Simulation summary

Within PBEsol, CsCl-type GaNi is found to have a B_0 of 177 GPa.
Within PBEsol, TaHfC2 in P4/mmm, #123 is found to have a room-temperature resistivity of 14.9 micro-ohm cm.
InB3N4 in P-43m, #215 was studied in PBEsol (remark: doubtful), where its directionally averaged hole effective mass (harmonic mean) equals 1.042 mₑ.
Within GW (G0W0@PBEsol), TiSiC2 in P-4m2, #115 is found to have a calculated E_g of 1.11 eV.